| formula | space group | method | remark | bulk modulus B [GPa] | measured |
|---|---|---|---|---|---|
| tetragonal Ti5SbP2 | I4/mcm, tetragonal | PET-MAD-S 1.6 (machine-learned potential) | - | 120 | - |
| orthorhombic RbK2I3 | Immm, orthorhombic | PET-OMat-S (machine-learned potential) | - | 10 | - |
| tetragonal TiTaCu | P4/nmm, tetragonal | PBEsol | - | 162 | - |
| rhombohedral SiSbSe3 | R-3, rhombohedral | rVV10 | - | 31 | - |
| tetragonal Cs2CuMnCl6 | I4/mmm, tetragonal | PBEsol | - | 16 | - |
| cubic SnS2 (tin(IV) sulfide) | Fd-3m, cubic | PBEsol | - | 41 | SnS2 (P-3m1): bulk modulus 27.9 GPa |
| Cr3Ru | P4/mmm | SevenNet-l3i5 (machine-learned potential) | doubtful: it relaxed to a cell whose proportions differ from the given one's by over 8% | 222 | - |
| tetragonal Sc5SbTe4 | I4/m, tetragonal | PET-OMat-S (machine-learned potential) | - | 61 | - |
| orthorhombic Ca3Zn | Pnma, orthorhombic | PET-MAD-S 1.6 (machine-learned potential) | - | 21 | - |
| Cd2Ge2PSb3 | C2 | r²SCAN | - | 52 | - |
| monoclinic Hf5ZrO2 | C2, monoclinic | MACE-MPA-0 (machine-learned potential) | - | 177 | - |
| Mg4Zn2Cd2TeSSe6 | Cm | PET-OMat-S (machine-learned potential) | - | 46 | - |
| SrIn5 | Cmmm | MACE-MPA-0 (machine-learned potential) | - | 29 | - |
| orthorhombic TaNb2W6Al3 | Immm, orthorhombic | PBEsol | - | 227 | - |
| Fe5Co6Al | Immm | PBEsol | - | 210 | - |
| rhombohedral Sr4Pt2Pd | R-3m, rhombohedral | HSE06 | - | 41 | - |
| monoclinic MnFePd4Al8 | P2/m, monoclinic | PET-OMat-S (machine-learned potential) | - | 131 | - |
| orthorhombic Cs2InBr2Cl3 | Fmm2, orthorhombic | PBEsol | - | 9 | - |
| tetragonal Ba2Sr2Se3Te | I4/mmm, tetragonal | vdW-DF-C09 | - | 43 | - |
| orthorhombic Hf8Au2SiGeC4 | Imm2, orthorhombic | PET-OMat-S (machine-learned potential) | - | 154 | - |
| NbCo2Al3 | P4/mmm | PBEsol | - | 177 | - |
| VCr4Al | P4/mmm | PBEsol | - | 186 | - |
| rhombohedral CaAgF3 | R3c, rhombohedral | PBEsol | - | 61 | - |
| orthorhombic Co3Cu | Pmmn, orthorhombic | EAM (force field) | - | 172 | - |